Computed values

Crystal	Symmetry	System	Method	Result
MnCo4Ni4(100)	I4/mmm, No. 139	3.7 Å film	PBEsol+DMFT	largest persistent d-electron local moment in the paramagnet 3.446 Bohr magnetons; max. d-shell μ_inst 3.614 Bohr magnetons
IrPd2Sn4(10-11)	R-3m, No. 166	10.8 Å film	DFT (r2SCAN)	calculated VBM–CBM gap 0.00 eV